{"compound": "HfCoAl5", "space_group": "P4/mmm", "system": "neutral Hf vacancy, 28-atom cell", "method": "DFT-HSE06", "mean density of states in a window of roughly ±0.4 eV centred on EF [states/eV per atom]": 0.256}
{"compound": "hcp copper", "method": "PBEsol+D3", "mean density of states in a window of roughly ±0.4 eV centred on EF [states/eV per atom]": 0.350}
{"compound": "La2Pd2Cu intermetallic", "space_group": "C2/m, monoclinic", "method": "TM", "mean density of states in a window of roughly ±0.4 eV centred on EF [states/eV per atom]": 0.758}
{"compound": "YAu5 intermetallic", "space_group": "F-43m, cubic", "system": "nickel dopant on a gold site (6-fold site), 5% Ni", "method": "optPBE-vdW", "mean density of states in a window of roughly ±0.4 eV centred on EF [states/eV per atom]": 0.484}
{"compound": "BaZnSi (barium zinc silicide)", "space_group": "P63/mmc, hexagonal", "method": "DFT-r2SCAN", "mean density of states in a window of roughly ±0.4 eV centred on EF [states/eV per atom]": 0.309}
{"compound": "Ag2Te2Se", "space_group": "P-1, triclinic", "system": "chlorine dopant on a tellurium site, 1 in 14", "method": "DFT-PBEsol", "mean density of states in a window of roughly ±0.4 eV centred on EF [states/eV per atom]": 0.465}
{"compound": "La2PoTe", "space_group": "P4/mmm, tetragonal", "method": "DFT-HSE06", "mean density of states in a window of roughly ±0.4 eV centred on EF [states/eV per atom]": 0.642, "energy relative to the composition-weighted average of LaPo and LaTe in their Fm-3m forms [meV per atom]": 8.128}
{"compound": "Cu3AgIn3Sn intermetallic", "space_group": "Pmm2, orthorhombic", "method": "SG4", "remark": "doubtful", "mean density of states in a window of roughly ±0.4 eV centred on EF [states/eV per atom]": 0.298}
{"compound": "Pd2NiAu intermetallic", "space_group": "P4/mmm, tetragonal", "system": "lithium dopant on a gold site, 1 in 8", "method": "DFT-PBEsol", "mean density of states in a window of roughly ±0.4 eV centred on EF [states/eV per atom]": 1.128, "total spin magnetic moment of the cell [Bohr magnetons]": 10.28, "maximum spin magnetic moment on a single atom [Bohr magnetons]": 0.861}
{"compound": "V5Al4 intermetallic", "space_group": "I4/mmm, tetragonal", "method": "r2SCAN+SOC", "mean density of states in a window of roughly ±0.4 eV centred on EF [states/eV per atom]": 0.599}
{"compound": "PtPd3Ga4 intermetallic", "space_group": "R3, rhombohedral", "system": "indium dopant on a palladium site, 1 in 12", "method": "DFT-r2SCAN", "mean density of states in a window of roughly ±0.4 eV centred on EF [states/eV per atom]": 0.190}
{"compound": "Fe5B2Si", "space_group": "I4/mcm, tetragonal", "method": "DFT-PBEsol", "remark": "doubtful: it relaxed to a cell whose proportions differ from the given one's by over 8%", "mean density of states in a window of roughly ±0.4 eV centred on EF [states/eV per atom]": 0.912, "spin polarization near EF [%]": -40.14, "maximum spin magnetic moment on a single atom [Bohr magnetons]": 1.867}
{"compound": "Pd6NiCu intermetallic", "space_group": "P4/mmm, tetragonal", "system": "iron dopant on a nickel site, 1 in 4", "method": "DFT-r2SCAN", "mean density of states in a window of roughly ±0.4 eV centred on EF [states/eV per atom]": 0.993, "spin polarization near EF [%]": -36.17, "total spin magnetic moment of the cell [Bohr magnetons]": 12.89, "maximum spin magnetic moment on a single atom [Bohr magnetons]": 3.586}
{"compound": "La3Ir7Pd2 intermetallic", "space_group": "C2/m, monoclinic", "system": "silver dopant on an iridium site (6-fold site), 1 in 21", "method": "DFT-r2SCAN", "mean density of states in a window of roughly ±0.4 eV centred on EF [states/eV per atom]": 0.689}
{"compound": "La2Rh3Au", "space_group": "R-3m", "system": "neutral Rh-on-La antisite, 24-atom cell", "method": "DFT (LDA)", "mean density of states in a window of roughly ±0.4 eV centred on EF [states/eV per atom]": 0.789}
{"compound": "Zr2Fe3Ge (zirconium iron germanide)", "space_group": "P63/mmc, hexagonal", "system": "aluminum dopant on a germanium site, 1 in 6", "method": "DFT-PBEsol", "mean density of states in a window of roughly ±0.4 eV centred on EF [states/eV per atom]": 0.671, "spin polarization near EF [%]": -6.94, "total spin magnetic moment of the cell [Bohr magnetons]": 23.12, "maximum spin magnetic moment on a single atom [Bohr magnetons]": 1.597}
{"compound": "IrAl3 intermetallic", "space_group": "P63/mmc, hexagonal", "system": "lithium dopant on an iridium site, 5.56% Li", "method": "DFT (LDA)", "mean density of states in a window of roughly ±0.4 eV centred on EF [states/eV per atom]": 0.240}
{"compound": "Sc5Si3 (scandium silicide)", "space_group": "P63/mcm, hexagonal", "method": "TM", "mean density of states in a window of roughly ±0.4 eV centred on EF [states/eV per atom]": 0.660}
{"compound": "Nb4Ru5Zn", "space_group": "P4/mmm", "method": "DFT-PBEsol", "mean density of states in a window of roughly ±0.4 eV centred on EF [states/eV per atom]": 0.970}
{"compound": "Ti8C3P2N3", "space_group": "P-3m1, trigonal", "system": "arsenic dopant on a phosphorus site, 25% As", "method": "DFT-HSE06", "mean density of states in a window of roughly ±0.4 eV centred on EF [states/eV per atom]": 0.250}
{"compound": "WNiP (tungsten nickel phosphide)", "space_group": "P31m, trigonal", "system": "sulfur dopant on a phosphorus site (3-fold site), 1 in 9", "method": "DFT-PBEsol", "mean density of states in a window of roughly ±0.4 eV centred on EF [states/eV per atom]": 0.597}
{"compound": "Mg3Pt2PdGa3 intermetallic", "space_group": "P31m, trigonal", "system": "neutral platinum monovacancy, 27-atom cell", "method": "HSE12s", "mean density of states in a window of roughly ±0.4 eV centred on EF [states/eV per atom]": 0.283}
{"compound": "Ti3Ru8Al5 intermetallic", "space_group": "I4mm, tetragonal", "system": "tin dopant on an aluminum site (site 1 of 5), 1 in 10", "method": "DFT-PBEsol", "mean density of states in a window of roughly ±0.4 eV centred on EF [states/eV per atom]": 0.661}
{"compound": "SnGe2 (tin germanide)", "space_group": "I-4m2, tetragonal", "method": "DFT-r2SCAN", "mean density of states in a window of roughly ±0.4 eV centred on EF [states/eV per atom]": 0.047}